First-principles data

| crystal | case | method | d_mean(Y–O_phenolic) [angstrom] | mean bond length ⟨Y–Ow⟩ [angstrom] | number of hydrogen bonds accepted from the solute by outer-shell water molecules | number of H-bonds accepted from outer-shell waters |
|---|---|---|---|---|---|---|
| [Y(C6H4O2)2(H2O)4]⁻(aq) | square antiprismatic, singlet, ligand bound by 4 phenolic O; ligand, in any protonation state: catecholate | B3LYP-D4/C-PCM with 12 explicit outer waters | 2.327 | 2.505 | 6 | 9 |